With ωB97X-D3(BJ), we obtain for gaseous SbClBr⁺ (singlet, cation of: bromochloroantimony) a distance between Sb and Cl of 2.243 Å, a distance between Sb and Br of 2.376 Å and a bond angle ∠(Br–Sb–Cl) of 100 °.
Calculations on gaseous SbCl2(OEt) with PBE0-D3(BJ) yield a distance from the central Sb to the ligand Cl atom of 2.352 Å, a distance from the central Sb to the ligand O atom of 1.923 Å, an IAO atomic charge at the Sb centre of 1.21 e and a central-atom Sb charge from Bader charge analysis of 1.72 e.
With ωB97X-D3(BJ), we obtain for gaseous SbClBr⁻ (triplet, anion of: bromochloroantimony) (remark: a ground state's spin is unsure) a distance between Sb and Cl of 2.589 Å, a distance between Sb and Br of 2.773 Å and a bond angle ∠(Br–Sb–Cl) of 180 °.
With ωB97X-D3(BJ), we obtain for gaseous SbCl2(OMe) (name: dichloro(methoxo)antimony) a Sb–Cl interatomic distance (central atom to ligand) of 2.336 Å, a distance between Sb and O of 1.918 Å, a Cl-Sb-Cl bond angle of 95 ° and a bond angle ∠(Cl–Sb–O) of 98 °.
With PBE0-D3(BJ), we obtain for gaseous SbCl a distance from the central Sb to the ligand Cl atom of 2.338 Å, an IAO atomic charge at the Sb centre of 0.34 e and a central-atom Sb charge from Bader charge analysis of 0.55 e.